First-principles data

Formula	Case	Functional	Remark	Initial-state oxygen 1s core-electron binding energy minus its mean value in the film without defects [eV]	Initial-state contribution to the O 1s binding energy shift, referenced to the same atom with no defect present [eV]
amorphous InGaZnO4 (a-InGaZnO4)	O atom (bonded to 2 In, 1 Ga and 1 Zn; 3.13 Å from the defect) at interstitial H (charge -1; as a hydroxyl; nearest metals Ga at 2.3 Å, Ga at 2.4 Å, Zn at 2.4 Å, In at 2.6 Å and Zn at 2.7 Å)	r²SCAN	not checked against measurements; a learned potential made the glass; it may ionize in a larger cell; metals trap two of the electrons, and in HSE06 such forms are almost never as stable as charge +1; includes a lasting rearrangement of the glass; without the cell's charged background, about 0.2 eV higher per unit of positive charge; with the core hole its sign may differ	-0.46	-0.17